{"formula": "Al2Ca2InPt5", "sg": "P4/mbm, #127", "xc": "r2SCAN meta-GGA", "bare conduction-electron plasma energy E_p [eV]": 5.00, "minimum unscreened ħω_p over polarizations [eV]": 4.01, "lowest plasmon energy [eV]": 15.70, "localized surface plasmon resonance quality factor −ε_1/ε_2 at 633 nm": 0.77, "solar-weighted absorptance of an optically thick sample [%]": 31, "T_vis of a 10 nm film [%]": 30}
{"formula": "Co2GeSc2", "sg": "Immm, #71", "xc": "r2SCAN meta-GGA", "bare conduction-electron plasma energy E_p [eV]": 3.30, "minimum unscreened ħω_p over polarizations [eV]": 1.86, "lowest plasmon energy [eV]": 14.98, "solar-weighted absorptance of an optically thick sample [%]": 45, "T_vis of a 10 nm film [%]": 23, "width of the hyperbolic frequency range [eV]": 0.23}
{"formula": "AuZn15", "sg": "P-6m2, #187", "xc": "r2SCAN meta-GGA", "bare conduction-electron plasma energy E_p [eV]": 6.97, "minimum unscreened ħω_p over polarizations [eV]": 6.60, "lowest plasmon energy [eV]": 12.22, "localized surface plasmon resonance quality factor −ε_1/ε_2 at 633 nm": 0.48, "solar-weighted absorptance of an optically thick sample [%]": 22, "T_vis of a 10 nm film [%]": 7}
{"formula": "Pd3Au3In", "sg": "R-3m", "xc": "r2SCAN meta-GGA", "bare conduction-electron plasma energy E_p [eV]": 4.56, "minimum unscreened ħω_p over polarizations [eV]": 3.93, "localized surface plasmon resonance quality factor −ε_1/ε_2 at 633 nm": 0.51, "solar-weighted absorptance of an optically thick sample [%]": 36, "T_vis of a 10 nm film [%]": 30, "width of the hyperbolic frequency range [eV]": 0.00}
{"formula": "NNiSiY", "sg": "P4/nmm, #129", "xc": "r2SCAN meta-GGA", "bare conduction-electron plasma energy E_p [eV]": 3.63, "minimum unscreened ħω_p over polarizations [eV]": 2.97, "lowest plasmon energy [eV]": 16.92, "solar-weighted absorptance of an optically thick sample [%]": 59, "T_vis of a 10 nm film [%]": 56, "width of the hyperbolic frequency range [eV]": 0.00}
{"formula": "Ba2CaLa", "sg": "P4mm, #99", "xc": "r2SCAN meta-GGA", "bare conduction-electron plasma energy E_p [eV]": 1.20, "lowest plasmon energy [eV]": 7.67, "localized surface plasmon resonance quality factor −ε_1/ε_2 at 633 nm": 0.48, "solar-weighted absorptance of an optically thick sample [%]": 42, "T_vis of a 10 nm film [%]": 43, "width of the hyperbolic frequency range [eV]": 0.00}
{"formula": "Ga2Pd3Sr3", "sg": "Cmcm, #63", "xc": "r2SCAN meta-GGA", "bare conduction-electron plasma energy E_p [eV]": 3.02, "minimum unscreened ħω_p over polarizations [eV]": 1.94, "lowest plasmon energy [eV]": 10.98, "localized surface plasmon resonance quality factor −ε_1/ε_2 at 633 nm": 0.56, "solar-weighted absorptance of an optically thick sample [%]": 38, "T_vis of a 10 nm film [%]": 37}
{"formula": "AlPd2SnSr", "sg": "P4/nmm, #129", "xc": "r2SCAN meta-GGA", "bare conduction-electron plasma energy E_p [eV]": 5.02, "minimum unscreened ħω_p over polarizations [eV]": 4.47, "lowest plasmon energy [eV]": 12.18, "localized surface plasmon resonance quality factor −ε_1/ε_2 at 633 nm": 1.2, "solar-weighted absorptance of an optically thick sample [%]": 31, "T_vis of a 10 nm film [%]": 46}